DFT results

With HSE06, we obtain for Zr2VAl3 (R-3m) (uniaxial strain ε = -2.4% along [0001]) a net magnetization of 0.3 μB per atom.
Calculations on Hf3ScTi4As4 (I4mm) with r2SCAN yield a min. optical phonon freq. at Γ (imag. as negative) of 101.8 cm⁻¹.
Calculations on HfZr3GeSi (C2) with r2SCAN yield a volume per atom of 20 Å3/atom.
With PBEsol+SOC, we obtain for TiMnRhGe (F-43m) (in the unit cell of TiMnRhSn) (remark: doubtful: the gap is so narrow that the bands may be crossed or inverted) a theoretical lowest direct band-gap energy E_dir of 0.092 eV.
With rVV10, we obtain for GaAlSe2 (P-6m2) a min. optical phonon freq. at Γ (imag. as negative) of 24.72 cm⁻¹.
With r2SCAN, we obtain for SrTiO3 (R-3) (+3% (10-10) biaxial strain) a min. optical phonon freq. at Γ (imag. as negative) of 121.4 cm⁻¹, a mean clamped-ion dielectric constant of 4.244 and a n∞ (orientational average) of 2.060. In the lab, unstrained SrTiO3 (Pm-3m) shows an electronic permittivity of 6.2 (square of refractive index) and a refractive index of 2.49.
With r2SCAN, we obtain for Cs3Bi2Br9 perovskite (+3% (0001) biaxial strain) a strain energy Es of 4.150 meV atom⁻¹ and a mean in-plane stress (negative in compression) of 0.512 GPa.
With r2SCAN+rVV10, we obtain for BaPtZnIn (R3m) a density of states within about 0.2 eV of the Fermi energy of 0.438 states/eV per atom and a mean Fermi speed of 5.174 10⁵ m/s.
With PET-OMat-S (machine-learned potential), we obtain for GeSi4C (Imm2) a min. optical phonon freq. at Γ (imag. as negative) of 119.2 cm⁻¹.
Calculations on SnSe (R-3m) with HSE06 yield a theoretical lowest direct band-gap energy E_dir of 0.242 eV. In experiments on SnSe (orthorhombic, Pnma), the smallest direct gap is 1.2 eV (300 K).
Calculations on CdCN2 (R-3m) (+0.5% biaxial strain in the (0001) plane) with r2SCAN+D3(BJ)-ATM yield a strain energy Es of 0.277 meV atom⁻¹ and a mean in-plane stress (negative in compression) of 0.673 GPa.
With HISS, we obtain for B2 CoFe (Pm-3m) (-1.2% (110) biaxial strain) a net magnetization of 2.5 μB per atom. Experiment gives unstrained CoFe (Pm-3m) a saturation moment per atom of 2.4 μB (nearly complete atomic order).